Calculated properties

Q: What does PET-OMat-S (machine-learned potential) give for Rb2KNaCu2As2 [Pm, monoclinic]?
A: The shear modulus (Hill average) is 7.46 GPa, the Young's modulus (Hill average) is 19.54 GPa, the highest zone-centre vibration of the computed cell is 266.0 cm⁻¹, the energy of mixing from RbKCuAs and RbNaCuAs in the Ama2 structure is -2.673 meV/atom, the Poisson's ratio (Hill average) is 0.311 and the longitudinal speed of sound in a polycrystal is 2.727 km/s.

Q: What does SevenNet-0 (machine-learned potential) give for Ac4Cd4AsP3O4 [I4mm, tetragonal]?
A: The shear modulus (Hill average) is 30.06 GPa, the Young's modulus (Hill average) is 79.74 GPa, the highest zone-centre vibration of the computed cell is 495.6 cm⁻¹, the energy of mixing from AcCdPO and AcCdAsO in the P4/nmm structure is 3.468 meV/atom, the Poisson's ratio (Hill average) is 0.327 and the longitudinal speed of sound in a polycrystal is 3.919 km/s.